H_O in a-InGaZnO4 (cooling rate 270 K/ps), 23 sites able to capture electrons sampled, E_F − E_CBM = 0 / r2SCAN (remark: a learned potential made the glass; not checked against measurements) / share of sites most stable in charge state +1: 100 %